DFT results

## BCl3 adsorbed on the Ru(0001)(2×2)-O surface with O in hcp hollows at 1/4 ML, coverage 0.99 × 10¹⁴ cm⁻², molecular state
vdW-DF2 results
remark: at best metastable, as a reacted form is lower in r2SCAN+rVV10
shortest adsorbate–surface B–Ru distance: 2.29 Å

## missing O atom near the interface of amorphous Al2O3 with amorphous InGa3Zn2O8, 1.1 Å into the amorphous InGa3Zn2O8 from interface 1, total charge +1, reaction: H in the O vacancy → the vacancy + H on a nearby anion
HSE06 + transition-state theory with a kT/h prefactor results
remark: one path at one site in one model; not checked against measurements
log10 of the ZPE-corrected forward rate constant in s⁻¹ at 125 °C: -2.3
log10 of the ZPE-corrected forward rate constant in s⁻¹ at 400 °C: 4.1
log10(k_rev/s⁻¹) with zero-point energy correction at 125 °C: 5.9
log10(k_rev/s⁻¹) with zero-point energy correction at 400 °C: 9.0

## ZrO2 (polar orthorhombic Pca2₁) doped with Co on 6.25% of the cation sublattice and charge-balanced by vacancies on 3.12% of O sites, no applied stress, one SQS realization with cell contents Zr30Co2O62
r²SCAN results
remark: not checked against measurements
a-axis length: 5.269 Å
b: 5.067 Å
c-axis lattice constant: 5.117 Å

## wurtzite zinc oxide, complex formed by a substitutional Mg impurity at the Zn site and a H interstitial, charge +1, atom: Mg with 4 O at 1.94 to 2.00 Å, part of the defect
r2SCAN ΔSCF results
remark: such values missed their lab check, which had only other elements; the frozen core may make Mg's shifts 10 to 20% too large
Mg 2p core-level binding energy shift relative to substitutional Mg on the Zn site in charge state 0: 0.68 eV
initial-state term of ΔEB(Mg 2p) (reference: Mg on the Zn site, defect charge 0): 0.63 eV
final-state screening term in ΔEB(Mg 2p) relative to Mg_Zn(q = 0): 0.05 eV